Calculated properties

DFT (PBEsol) run on Hf3Si2 [P4/mbm], -3% biaxial strain in the (110) plane, other dimensions held finished: density of electronic states g(E) within roughly 0.2 eV on either side of the Fermi level = 0.649 states/eV per atom, E_strain = 37.04 meV per atom, half-trace of the in-plane stress tensor (compression negative) = -12.11 GPa
DFT-LDA run on Au1 Ir3 [No. 166], +2% (0001) biaxial strain finished: density of electronic states g(E) within roughly 0.2 eV on either side of the Fermi level = 0.906 states/eV per atom, average electron speed at the Fermi level = 5.282 10⁵ m/s, E_strain = 22.80 meV per atom, half-trace of the in-plane stress tensor (compression negative) = 11.70 GPa
HSE06 hybrid DFT run on In1 Mg1 Pt2 [No. 139] finished: density of electronic states g(E) within roughly 0.2 eV on either side of the Fermi level = 0.194 states/eV per atom, average electron speed at the Fermi level = 12.56 10⁵ m/s, GH = 64.65 GPa, aggregate Young's modulus Y (VRH) = 170.0 GPa, C11 = 215.2 GPa, C12 = 106.5 GPa
AM05 run on N4 Sc3 V1 [No. 65] finished: density of electronic states g(E) within roughly 0.2 eV on either side of the Fermi level = 0.415 states/eV per atom, spin polarization around the Fermi energy = 37.65 %, maximum site-projected spin moment = 0.704 Bohr magnetons
HISS run on Co2 Sc1 Si2 [No. 139] finished: density of electronic states g(E) within roughly 0.2 eV on either side of the Fermi level = 0.217 states/eV per atom
HSE06 hybrid DFT run on Ag1 Nb1 Pt1 Rh1 [No. 119] finished: density of electronic states g(E) within roughly 0.2 eV on either side of the Fermi level = 0.348 states/eV per atom, average electron speed at the Fermi level = 6.773 10⁵ m/s
r²SCAN+SOC run on Y2PdSn3 [Cm] finished: density of electronic states g(E) within roughly 0.2 eV on either side of the Fermi level = 0.559 states/eV per atom
TPSS run on Co2 Cu1 Hf1 [No. 123] finished: density of electronic states g(E) within roughly 0.2 eV on either side of the Fermi level = 0.695 states/eV per atom, average electron speed at the Fermi level = 2.209 10⁵ m/s, spin polarization around the Fermi energy = -78.98 %, maximum site-projected spin moment = 0.492 Bohr magnetons
HSE06 hybrid DFT run on C1 Hf1 N2 Ta2 [No. 71] finished: density of electronic states g(E) within roughly 0.2 eV on either side of the Fermi level = 0.225 states/eV per atom
rev-vdW-DF2 run on Cd1 Sn3 [No. 139] (remark: doubtful) finished: density of electronic states g(E) within roughly 0.2 eV on either side of the Fermi level = 0.548 states/eV per atom, average electron speed at the Fermi level = 10.06 10⁵ m/s
DFT-LDA run on alpha-tungsten diphosphide, +3% (100) biaxial strain finished: density of electronic states g(E) within roughly 0.2 eV on either side of the Fermi level = 0.304 states/eV per atom
AM05 run on Hf4AlC2Te [P-6m2] finished: density of electronic states g(E) within roughly 0.2 eV on either side of the Fermi level = 0.204 states/eV per atom